Calculated properties

Ru2Si [Pnma, #62]; PBEsol + non-self-consistent spin-orbit coupling on rescaled r2SCAN geometries; bulk electronic density of states at E_F 0.729 states/(eV atom)